First-principles data

When the La_Zr–W_Hf complex in HZO [Pc] (polar orthorhombic phase, Hf and Zr in alternate (001) planes, charge -2, spin 3/2, about C1 symmetry) is calculated with DD-PBE0 on HSE06 geometries, the net spin magnetization summed over all Hf sites is 0.05 electrons, the net spin magnetization summed over all La sites is 0.01 electrons, the net spin magnetization summed over all O sites is 0.68 electrons, the net spin magnetization summed over all W sites is 2.12 electrons and the net spin magnetization summed over all Zr sites is 0.14 electrons.
We ran r2SCAN on HSE06 geometries on the C_B–V_B complex in c-boron nitride (charge 0, spin 1, about Cs symmetry, nucleus: N with 3 B at 1.51 to 1.52 Å, 2.75 Å from the atom with the most spin, mean of 2 alike) (remark: in a test radical the isotropic part was over 25% off the all-electron value) and found that its ¹⁴N Fermi contact hyperfine constant is 30.8 MHz and its axial part b of the ¹⁴N hyperfine interaction (A∥ = a_iso + 2b) is 14.1 MHz.